Simulation summary

With r2SCAN+rVV10//rev-vdW-DF2, we obtain for CHCHO* + O* → CHCO* + OH* on Ir(100) (remark: the same calculation in rev-vdW-DF2 missed its lab check; a much lower path may exist) an E$_{a}$ relative to separately adsorbed reactants of 1.71 eV.